Compound	Symmetry	Functional	Remark	Result
IrCu₃Al₄	P4/mmm	MACE-MPA-0 (machine-learned potential)	-	shear modulus (Hill average) 41.06 GPa; Young's modulus (Hill average) 112.7 GPa; elastic constant C11 158.0 GPa; elastic constant C12 139.0 GPa; elastic constant C13 133.6 GPa; elastic constant C33 197.8 GPa
Sr₂CaNSb	Imma	BLYP+D3	doubtful: the gap is so narrow that the bands may be inverted	hole mass (harmonic mean over directions) 0.175 m_e